DFT results

Task: estimate the r2SCAN result for Cd₂Mg₂SSe₃ in P3m1.
Answer: lowest ω_opt(Γ) (< 0 if imaginary) 31.52 cm-1, κ_l,avg (300 K) 6.699 W/m-K, in-plane (⊥ c) lattice thermal conductivity at room temperature 7.821 W/m-K, phonon thermal conductivity along the c-axis at room temperature 4.454 W/m-K and average lattice thermal conductivity of the isotopically pure crystal at room temperature 6.919 W/m-K